## Mg2 Se1 Te1 [P3m1]
r2SCAN+rVV10 results
mean phonon frequency (Mg): 236 cm-1
mean phonon frequency (Te): 97 cm-1
mean phonon frequency (Se): 128 cm-1

## Hg1 Mg1 Se2 [P1]
r2SCAN+rVV10 results
vibrational free energy (50 K): 24 meV/atom
vibrational free energy (100 K): 17 meV/atom
vibrational free energy (200 K): -11 meV/atom
vibrational free energy (298 K): -49 meV/atom
vibrational free energy (600 K): -211 meV/atom
vibrational free energy (1000 K): -484 meV/atom

## Hg1 Mg1 O2 [R-3m], T = 300 K
r²SCAN results
lattice thermal conductivity (a): 18 W/(m K)
lattice thermal conductivity (b): 18 W/(m K)
lattice thermal conductivity (c): 29 W/(m K)

## Ag2 Al1 Mn2 S6 [C2/m], T = 300 K
r²SCAN results
remark: metallic, and in good metals electrons carry most of the heat; the lattice part leaves out scattering by electrons, so may be too high
lattice thermal conductivity (a): 1.4 W/(m K)
lattice thermal conductivity (b): 1.6 W/(m K)
lattice thermal conductivity (c): 0.64 W/(m K)

## gamma-gallium(II) selenide, conduction electrons
HSE06 + SOC results
Seebeck coefficient at 600 K (doping 1e+18 per cm³): -624 μV/K
Seebeck coefficient at 600 K (doping 1e+19 per cm³): -428 μV/K
Seebeck coefficient at 600 K (doping 1e+20 per cm³): -243 μV/K
Seebeck coefficient at 600 K (doping 1e+21 per cm³): -84 μV/K

## Y2C electride [R-3m], at 600 K
r2SCAN+rVV10 results
median speed (heat carriers along the best direction): 2.4 km/s
median lifetime (heat carriers along the best direction): 7.0 ps

## Al1 As1 S1 Zn1 [R3m], conduction electrons
r2SCAN + SOC results
Seebeck coefficient at 300 K (doping 1e+18 per cm³): -290 μV/K
Seebeck coefficient at 300 K (doping 1e+19 per cm³): -119 μV/K
Seebeck coefficient at 300 K (doping 1e+20 per cm³): -32 μV/K

## Ag1 P2 S6 Sc1 [P-31c], conduction electrons
HSE06 + SOC results
Seebeck coefficient at 300 K (doping 1e+18 per cm³): -728 μV/K
Seebeck coefficient at 300 K (doping 1e+19 per cm³): -530 μV/K
Seebeck coefficient at 300 K (doping 1e+20 per cm³): -330 μV/K
Seebeck coefficient at 300 K (doping 1e+21 per cm³): -127 μV/K

## Ag1 Bi1 S4 Zr1 [Imma]
HSE06 results
electronic permittivity: 8.37
refractive index: 2.89
birefringence: 0.134
reflectance below the gap: 0.236
electronic polarisability: 28.9 Å³ per formula unit

## Na2Mg(SO3)2·2H2O [P-1]
r2SCAN and r2SCAN+rVV10 results
static dielectric constant: 5.0

## Cr1 F6 In1 Sc1 [C2]
r2SCAN+U and HSE06 results
static dielectric constant: 10.6

## Ca5 Ge6 Pd6 [Im-3m]
r²SCAN results
plasma energy: 3.9 eV
root mean square Fermi speed: 0.64 ×10⁶ m/s
coupling weighted logarithmic mean phonon energy: 15 meV
coupling weighted root mean square phonon energy: 17 meV
lambda times mean square phonon energy: 74 meV²
phonon energy below which half of lambda lies: 15 meV